With HSE06 on r2SCAN geometries, we obtain for an In atom (bonded to 5 O; 2.80 Å from the defect) at interstitial H (charge -1; as a hydroxyl; nearest metals Ga at 2.4 Å, In at 2.7 Å, In at 2.8 Å, In at 2.8 Å and In at 3.2 Å) in amorphous In-Ga-O with In:Ga = 2:1 (remark: such values missed their lab check, which had only other elements; a learned potential made the glass; it may ionize in a larger cell; metals trap two of the electrons, and in HSE06 such forms are almost never as stable as charge +1) a ¹¹⁵In quadrupolar coupling constant C_Q of -132 MHz. With HSE06 on r2SCAN geometries, we obtain for an In atom (bonded to 5 O at 2.03 to 2.32 Å) in amorphous multicomponent oxide with In, Ga and Zn cations in a mole ratio of 5:1:6 (no defects, quench #2) (remark: such values missed their lab check, which had only other elements; a learned potential made the glass) a ¹¹⁵In quadrupolar coupling constant C_Q of -261 MHz. With r2SCAN, we obtain for an In atom (bonded to 5 O; 3.18 Å from the defect) at an O vacancy holding one H (charge +1; as H on metal; the missing O was bonded to 2 Ga and 1 Zn; nearest metals Ga at 1.7 Å, Ga at 1.9 Å, Zn at 2.0 Å, In at 3.2 Å and Zn at 3.4 Å) in amorphous multicomponent oxide with In, Ga and Zn cations in a mole ratio of 1:1:2 (remark: such values missed their lab check, which had only other elements; a learned potential made the glass) a ¹¹⁵In quadrupolar coupling constant C_Q of -320 MHz and an asymmetry η_Q of the quadrupole coupling tensor of 0.47. With r2SCAN, we obtain for an In atom (bonded to 6 O; to 5 O without the defect; 2.71 Å from the defect) at interstitial H (charge +1; as a hydroxyl; nearest metals Zn at 2.4 Å, Zn at 2.5 Å, Zn at 2.6 Å, In at 2.7 Å and Zn at 2.9 Å) in non-crystalline InGaZnO₄ (remark: such values missed their lab check, which had only other elements; a learned potential made the glass; includes a lasting rearrangement of the glass) a ¹¹⁵In quadrupolar coupling constant C_Q of 190 MHz and an asymmetry η_Q of the quadrupole coupling tensor of 0.54. With LAK on r2SCAN geometries, we obtain for an In atom (bonded to 6 O at 2.09 to 2.26 Å) in amorphous multicomponent oxide with In, Ga and Zn cations in a mole ratio of 2:1:1 (no defects, quench #3) (remark: such values missed their lab check, which had only other elements; a learned potential made the glass) a ¹¹⁵In quadrupolar coupling constant C_Q of 144 MHz. Calculations on an In atom (bonded to 5 O; 2.32 Å from the defect) at an O vacancy (charge +2; the missing O was bonded to 3 In; nearest metals In at 2.1 Å, In at 2.3 Å, In at 2.9 Å, Zn at 2.9 Å and Zn at 3.1 Å) in amorphous In-Zn-O with In:Zn = 1:5 with HSE06 on r2SCAN geometries (remark: such values missed their lab check, which had only other elements; a learned potential made the glass; includes a lasting rearrangement of the glass) yield a ¹¹⁵In quadrupolar coupling constant C_Q of -253 MHz. Calculations on an In atom (bonded to 5 O; 3.47 Å from the defect) at an O vacancy holding one H (charge +1; as H on metal; the missing O was bonded to 3 In; nearest metals In at 2.1 Å, In at 2.3 Å, In at 2.5 Å, In at 3.1 Å and In at 3.2 Å) in amorphous In-Zn-O with In:Zn = 5:1 with HSE06 on r2SCAN geometries (remark: such values missed their lab check, which had only other elements; a learned potential made the glass) yield a ¹¹⁵In quadrupolar coupling constant C_Q of 131 MHz. Calculations on an In atom (with a share of the trapped electrons; neighbours O at 2.11, 2.13 and 2.18 Å; nearest metal In at 2.87 Å; 6.32 Å from the defect) at interstitial H (charge -1; as a hydroxyl; nearest metals Ga at 2.6 Å, In at 2.6 Å, Ga at 2.6 Å, In at 2.7 Å and Ga at 3.1 Å) in amorphous multicomponent oxide with In, Ga and Zn cations in a mole ratio of 2:2:1 with HSE06 on r2SCAN geometries (remark: such values missed their lab check, which had only other elements; a learned potential made the glass; it may ionize in a larger cell; metals trap two of the electrons, and in HSE06 such forms are almost never as stable as charge +1) yield a ¹¹⁵In quadrupolar coupling constant C_Q of -309 MHz and an asymmetry η_Q of the quadrupole coupling tensor of 0.13. With HSE06 on r2SCAN geometries, we obtain for an In atom (bonded to 6 O at 2.10 to 2.36 Å) in amorphous multicomponent oxide with In, Ga and Zn cations in a mole ratio of 3:1:2 (no defects, quench #6) (remark: such values missed their lab check, which had only other elements; a learned potential made the glass) a ¹¹⁵In quadrupolar coupling constant C_Q of -111 MHz. With r2SCAN with semicore states, we obtain for an In atom (bonded to 6 O at 2.09 to 2.21 Å) in amorphous multicomponent oxide with In, Ga and Zn cations in a mole ratio of 3:2:1 (no defects, quench #1) (remark: such values missed their lab check, which had only other elements; a learned potential made the glass; the sign means little, as η is near 1) a ¹¹⁵In quadrupolar coupling constant C_Q of 96 MHz. Calculations on an In atom (bonded to 6 O at 2.12 to 2.24 Å) in amorphous In-Zn-O with In:Zn = 2:1 (no defects, quench #1) with r2SCAN with semicore states (remark: such values missed their lab check, which had only other elements; a learned potential made the glass) yield a ¹¹⁵In quadrupolar coupling constant C_Q of -116 MHz. Calculations on an In atom (bonded to 5 O; 3.75 Å from the defect) at an O vacancy (charge +2; the missing O was bonded to 1 In and 3 Zn; nearest metals Zn at 2.2 Å, Zn at 2.6 Å, In at 2.7 Å, Zn at 2.7 Å and Zn at 3.3 Å) in amorphous multicomponent oxide with In, Ga and Zn cations in a mole ratio of 3:1:1 with r2SCAN (remark: such values missed their lab check, which had only other elements; a learned potential made the glass) yield a ¹¹⁵In quadrupolar coupling constant C_Q of 191 MHz and an asymmetry η_Q of the quadrupole coupling tensor of 0.63. Calculations on an In atom (bonded to 5 O at 2.05 to 2.19 Å) in amorphous multicomponent oxide with In, Ga and Zn cations in a mole ratio of 4:1:1 (no defects, quench #3) with HSE06 on r2SCAN geometries (remark: such values missed their lab check, which had only other elements; a learned potential made the glass) yield a ¹¹⁵In quadrupolar coupling constant C_Q of -195 MHz. Calculations on an In atom (bonded to 6 O; to 5 O without the defect; 2.55 Å from the defect) at interstitial H (charge -1; as a hydroxyl; nearest metals Zn at 2.2 Å, Zn at 2.4 Å, In at 2.6 Å, In at 2.6 Å and In at 2.7 Å) in amorphous In-Zn-O with In:Zn = 1:1 with LAK on r2SCAN geometries (remark: such values missed their lab check, which had only other elements; a learned potential made the glass; metals trap two of the electrons, and in HSE06 such forms are almost never as stable as charge +1; includes a lasting rearrangement of the glass; the sign means little, as η is near 1) yield a ¹¹⁵In quadrupolar coupling constant C_Q of 126 MHz. With r2SCAN, we obtain for an In atom (bonded to 5 O; to 6 O without the defect; 2.26 Å from the defect) at an O vacancy (charge 0; the missing O was bonded to 3 In; nearest metals In at 1.5 Å, In at 2.0 Å, In at 2.3 Å, In at 3.4 Å and In at 3.6 Å) in amorphous In2O3 (remark: such values missed their lab check, which had only other elements; a learned potential made the glass; it may ionize in a larger cell) a ¹¹⁵In quadrupolar coupling constant C_Q of -177 MHz and an asymmetry η_Q of the quadrupole coupling tensor of 0.73. With LAK on r2SCAN geometries, we obtain for an In atom (neighbours O at 2.06, 2.08, 2.09, 2.09 and 2.38 Å; nearest metal In at 3.11 Å; 2.36 Å from the defect) at an O vacancy (charge +2; the missing O was bonded to 4 In; nearest metals In at 2.1 Å, In at 2.4 Å, In at 2.6 Å, In at 2.6 Å and Zn at 3.4 Å) in amorphous multicomponent oxide with In, Ga and Zn cations in a mole ratio of 10:1:1 (remark: such values missed their lab check, which had only other elements; a learned potential made the glass) a ¹¹⁵In quadrupolar coupling constant C_Q of 132 MHz and an asymmetry η_Q of the quadrupole coupling tensor of 0.47. With r2SCAN with semicore states, we obtain for an In atom (bonded to 6 O at 2.10 to 2.29 Å) in amorphous multicomponent oxide with In, Ga and Zn cations in a mole ratio of 4:2:3 (no defects, quench #1) (remark: such values missed their lab check, which had only other elements; a learned potential made the glass) a ¹¹⁵In quadrupolar coupling constant C_Q of -116 MHz. Calculations on an In atom (bonded to 5 O; 2.86 Å from the defect) at interstitial H (charge -1; as a hydroxyl; nearest metals Zn at 2.2 Å, Zn at 2.4 Å, Zn at 2.4 Å, Ga at 2.6 Å and In at 2.9 Å) in amorphous multicomponent oxide with In, Ga and Zn cations in a mole ratio of 1:1:4 with r2SCAN (remark: such values missed their lab check, which had only other elements; a learned potential made the glass; it may ionize in a larger cell; metals trap two of the electrons, and in HSE06 such forms are almost never as stable as charge +1) yield a ¹¹⁵In quadrupolar coupling constant C_Q of 320 MHz and an asymmetry η_Q of the quadrupole coupling tensor of 0.88. Calculations on an In atom (bonded to 5 O; 2.78 Å from the defect) at an O vacancy holding two H (charge +2; as one H on metal and a hydroxyl; the missing O was bonded to 2 In and 1 Ga; nearest metals Ga at 1.9 Å, In at 2.3 Å, In at 2.3 Å, Ga at 3.6 Å and In at 3.7 Å) in amorphous In-Ga-O with In:Ga = 1:1 with LAK on r2SCAN geometries (remark: such values missed their lab check, which had only other elements; a learned potential made the glass) yield a ¹¹⁵In quadrupolar coupling constant C_Q of 200 MHz. Calculations on an In atom (bonded to 5 O at 2.09 to 2.27 Å) in amorphous multicomponent oxide with In, Ga and Zn cations in a mole ratio of 2:1:2 (no defects, quench #1) with HSE06 on r2SCAN geometries (remark: such values missed their lab check, which had only other elements; a learned potential made the glass) yield a ¹¹⁵In quadrupolar coupling constant C_Q of 313 MHz. With r2SCAN with semicore states, we obtain for an In atom (bonded to 6 O at 2.05 to 2.29 Å) in amorphous In-Ga-O with In:Ga = 3:1 (no defects, quench #2) (remark: such values missed their lab check, which had only other elements; a learned potential made the glass) a ¹¹⁵In quadrupolar coupling constant C_Q of -245 MHz. Calculations on an In atom (with a share of the trapped electrons; neighbours O at 2.19, 2.23, 2.35, 2.45 and 2.55 Å; nearest metal Zn at 2.72 Å; 2.04 Å from the defect) at an O vacancy (charge 0; the missing O was bonded to 1 In, 1 Ga and 1 Zn; nearest metals Zn at 1.7 Å, In at 2.0 Å, Ga at 2.6 Å, Zn at 3.2 Å and Ga at 3.6 Å) in amorphous multicomponent oxide with In, Ga and Zn cations in a mole ratio of 1:3:2 with HSE06 on r2SCAN geometries (remark: such values missed their lab check, which had only other elements; a learned potential made the glass) yield a ¹¹⁵In quadrupolar coupling constant C_Q of 377 MHz and an asymmetry η_Q of the quadrupole coupling tensor of 0.30.